Computed values

- boron nitride (F-43m, cubic), (111) surface, 18.8 Å slab, with a stepped cut in a cell of 5.11 × 5.11 Å at 60°, on one of the slab's two faces, for the B atom 0.08 Å below the outermost atom: r2SCAN meta-GGA (remark: may depend on the slab's thickness; the slab has begun to turn into another phase) partial charge from Bader analysis 2.27 e, d_min(B-N) 1.453 Å